compound & symmetry & system & theory & remark & result \\
\hline
Ba$_2$SeH$_2$ & I4/mmm, #139 & - & AM05 & without LO-TO splitting & maximum zone-center phonon frequency (no LO-TO splitting) 843 cm^-1 \\
GaZn$_2$LiO$_4$ & I$\bar{4}$2m, #121 & - & DFT-HSE06 & - & average volume per atom 11.4 A^3/atom \\
ZnAgBa$_4$ & P4/mmm, #123 & - & DFT-PBEsol & - & bulk modulus K 16 GPa \\
MnCuAs & P4/nmm, #129 & (001) in-plane biaxial strain of -3% & PBEsol+SOC & not the ground state & theoretical band gap 0.00 eV \\
Ti$_2$WS$_2$Se$_4$ & Cm, #8 & - & r²SCAN+D3(BJ) & - & average volume per atom 20.4 A^3/atom \\
AgScBa$_2$O$_4$ & P4/mmm, #123 & - & DFT (LDA) & - & theoretical band gap 1.98 eV \\
Ga$_2$BNSb$_2$ & Imm2, #44 & - & DFT-HSE06 & - & average volume per atom 19.0 A^3/atom \\
LaPdZnGe2 & I-4m2 & -2% biaxial strain in the (110) plane & LDA+SOC & - & theoretical band gap 0.00 eV \\
Au$_3$La$_3$SbP$_2$H$_3$ & R3, #146 & - & DFT-HSE06 & - & average volume per atom 18.8 A^3/atom \\
PbHfSe$_3$Te & P3m1, #156 & (0001) in-plane biaxial strain of +2.4% & DFT (LDA) & - & near-Fermi-level density of states (DOS, window half-width ≈ 0.2 eV) 0.249 states/eV per atom \\
ZnAt$_2$ & C2/c, #15 & - & r²SCAN+rVV10 & - & theoretical band gap 2.38 eV \\
IrNaS$_2$ & P6$_3$/mmc, #194 & - & DFT-r2SCAN & - & electron band mass 0.38 mₑ \\
InHf$_2$S & R3m, #160 & - & DFT-PBEsol & - & minimum optical phonon frequency ω$_{min}$ at the Γ point (imaginary modes negative) 79.49 cm^-1; ab-plane electron-phonon resistivity at 300 K 30.00 uOhm cm; phonon-limited resistivity along the c axis at 300 K 95.61 uOhm cm; EPC constant λ 0.505; mean free path of electrons at 300 K 4.407 nm \\
Ir$_2$Te & P6$_3$/mmc, #194 & - & DFT-PBEsol & - & formation energy from the elements 0.35 eV/atom \\
Al$_2$TaNb & Cmmm, #65 & - & DFT-r2SCAN & - & density 8.181 g/cm3; average nearest-neighbor distance ⟨d$_{NN}$⟩ 2.822 Å; unit-cell edge length a 5.648 Å; b lattice parameter 8.348 Å; c-axis length 2.822 Å; Nb-site bond length averaged over the 12 nearest neighbours 2.866 Å \\
WNb2 & P-1 & on the lattice of WMo2 & MACE-MPA-0 (machine-learned potential) & - & minimum optical phonon frequency ω$_{min}$ at the Γ point (imaginary modes negative) 130.4 cm^-1 \\